Q: What does r2SCAN + T-matrix and Boltzmann transport give for a Sb-for-Ga substitution in zinc-blende GaAs (F-43m, no. 216) (defects of charge +2 at 1 × 10²⁰ cm⁻³, no scattering by free electrons or holes) (remark: this method missed its lab check on dopants that give free carriers; the defect's scattering is probably a little low; the change in the bonds probably reaches beyond the atoms calculated)?
A: The lattice thermal conductivity at 300 K (with only the defect's force-constant change) is 36.5 W/(m K).

Q: What does harmonic transition-state theory on RPBE//rev-vdW-DF2 give for CCHO* → CCO* + H* on Mo(111)?
A: The log10 of the forward rate constant in s⁻¹ (200 °C) is 8.1, the log10 of the forward rate constant in s⁻¹ (300 °C) is 9.0, the log10 of the forward rate constant in s⁻¹ (400 °C) is 9.7 and the log10 of the backward rate constant in s⁻¹ (300 °C, per site at unit coverages) is 5.1.

Q: What does PBEsol ΔSCF on r2SCAN+rVV10 geometries give for a surface Si atom (bonded to 3 N, and to Si of the adsorbate; 1.4 Å below the adsorbate-free surface's top heavy atom) beside reacted SiF2 (turned into F2H2NSi (with NH2 from the slab, on Si)) on β-Si3N4(0001) with 6.0 NH2 and 6.0 NH per nm² (coverage 0.67 per nm²) (remark: its lab check passed, but had no case like this; other products may be lower)?
A: The core-level Si 2p3/2 binding energy (from the vacuum level of the adsorbate-free surface, calibrated to one measured line) is 104.35 eV and the core-level Si 2p3/2 binding-energy shift (relative to the substrate's own line) is -0.20 eV.

Task: estimate the PBE0-D3(BJ) result for gaseous MoCl4(thf)2 (thf: tetrahydrofuran).
Answer: dipole moment 0.01 D, HOMO energy -6.14 eV, theoretical HOMO-LUMO gap 2.59 eV, zero-point energy 642.9 kJ/mol, standard entropy at 298 K 593 J/(mol K) and harmonic wavenumber of the strongest infrared band 896 cm-1

Task: estimate the r2SCAN+rVV10 on rev-vdW-DF2 geometries result for an ordered monolayer of the alcohol C18H38O (R-OH → RO* + ½ H2, R = octadecyl) on bare W(110) substrate (packing density 4.72 molecules/nm², 1 per supercell) (remark: this kind of calculation missed its lab check; such changes were mostly too negative).
Answer: change in work function on coating -2.49 eV

Task: estimate the RPBE on rescaled r2SCAN geometries result for a free-standing 1.04 nm thick (100) film of RuAl (Pm-3m) (7 atomic layers, both faces Al-terminated, with 5.6 O atoms/nm² adsorbed in an ordered layer on the top face).
Answer: density of states at the Fermi level (per atom of the conductor) 0.535 states/(eV atom)

Task: estimate the rev-vdW-DF2 result for the band of the bend of H bonded to Ge and Si (the higher in wavenumber of 2 such; one mode per cell) at the reacting site after the step SiH3* → SiH* + H2(g) (at two bonded surface atoms (Ge-SiH3 and Ge-H)) on Ge(110) surface with all other sites capped by H (cell area 1.4 nm²) (remark: the product may have lower forms).
Answer: harmonic wavenumber 806 cm-1

Q: What does scalar-relativistic Hartree-Fock give for an isolated pair of neutral Mg and Br atoms (lowest electronic state found, classical scattering by the repulsive part of the potential, by centre-of-mass energy) (remark: not checked against measurements)?
A: The momentum-transfer cross section (at 100 eV) is 3.39 Å².